Au3In (I4/mmm) by WC -> D(E) averaged from about 0.2 eV below to about 0.2 eV above EF 0.317 states/eV per atom, avg. Fermi velocity vF 11.18 10⁵ m/s
MgIn2HfO6 (R-3), -0.5% uniaxial strain along [1-100] by PET-MAD-S 1.6 (machine-learned potential) -> energy difference ΔE with respect to the unstrained lattice 0.220 meV/atom, uniaxial stress (tension positive) -1.088 GPa